Formula  Space group  System  Method  Remark  Result  expt.
TiRu5Al4  P4/mmm, tetragonal  neutral Ru vacancy (site 1 of 3), relative to the pure elements, supercell of 40 atoms  GGA-PBEsol  -  ΔEf 1.33 eV  -
NbCu2Zn3 (110) surface  P4/mmm, tetragonal  d_slab = 6.0 Å  r²SCAN  -  surface formation energy 1.74 J m-2  -
La3Fe2B2N3  I4/mmm  -  r²SCAN+rVV10  -  ΔEf -1.06 eV/atom  -
wurtzite CdTe  -  -  r²SCAN  -  a 4.632 Å; lattice constant c 7.597 Å; ρ 5.648 g cm⁻³; average nearest-neighbor distance ⟨dNN⟩ 2.839 Å; average distance between Cd and its 4 nearest neighbours 2.841 Å  a = 4.6, c = 7.5 Å (wurtzite), density 5.9 g/cm³ (wurtzite, 300 K)
La2IrPd (110) surface  P4/mmm, tetragonal  d_slab = 7.6 Å  HSE  -  work function Φ 2.97 eV  -
KAsS3  P2_1, monoclinic  neutral S-on-As antisite, periodic cell with 30 atoms  HSE  -  computed E_gap (HOMO-LUMO) 1.233 eV; net spin magnetization integrated over the cell 1 Bohr magnetons; maximum local spin moment 0.265 Bohr magnetons  -
Ca6Pd5  C2/m, monoclinic  Pt on the Pd site (site 1 of 3), substituted fraction x = 1/15  DFT-LDA  -  mean density of states in a window of roughly ±0.4 eV centred on EF 0.386 states/eV per atom  -
Sr2MnS2F2  P-4m2  In substituting for Mn, 1 in 4  HSE  doubtful: the moment doesn't fit the electron count, so bands are partly filled on this k-mesh  computed width of the largest electronic gap close to EF 1.774 eV; computed E_gap (HOMO-LUMO) 0.000 eV; net spin magnetization integrated over the cell 4.5 Bohr magnetons; maximum local spin moment 4.422 Bohr magnetons  -
Al5NAs3Sb  Cm, monoclinic  -  PET-OMAD-S (machine-learned potential)  -  ΔEf -0.40 eV/atom  -
YLuBiSbO8  C2, monoclinic  -  mBJ  -  computed electronic band gap 2.58 eV  -
YSc4AlN6  Pm  neutral Al-on-Sc antisite (site 2 of 4), 24-atom cell, from the pure elements  SCAN  doubtful: it includes the strain energy of another functional's geometry  ΔEf 2.10 eV  -
ordered In0.25Al0.75Sb  Cm, monoclinic  -  r²SCAN  -  average volume per atom 30.8 Å3/atom  -
Rb3RhCl6  P-3m1, trigonal  -  rev-vdW-DF2  -  computed electronic band gap 1.83 eV  -
KNa2YCl6  R3  -  HSE06+BSE  -  lowest direct exciton binding energy 2.158 eV; E_opt (first bright exciton) 4.978 eV; index of refraction at 589 nm (excitons included) 1.753  -
TiNb2C (10-10) surface  P6_3/mmc, hexagonal  d_slab = 5.3 Å  HSE  doubtful: it includes the strain energy of another functional's geometry  surface formation energy 2.60 J m-2  -
Sc4Te4Se (110) surface  C2/m, monoclinic  d_slab = 11.3 Å  r²SCAN  -  mean density of states in a window of roughly ±0.2 eV centred on EF 0.545 states/eV per atom  -